Simulation summary

Task: estimate the Boltzmann equation in the hybrid HSE06 result for TiSn₂O₆ (P4₂/mnm, No. 136).
Answer: share of the lattice thermal conductivity that is tunnelling between modes at 300 K by the Boltzmann equation in HSE06 2.73 %, ratio of the best direction's lattice thermal conductivity to the worst's at 300 K by the Boltzmann equation in HSE06 1.22, lattice thermal conductivity in its worst direction at 300 K by the Boltzmann equation in HSE06 17.16 W/(m K), mean width of the phonons, as a share of their frequency, in HSE06 at 300 K 1.5 % and mean lattice thermal conductivity in HSE06 at 300 K 18.42 W/(m K)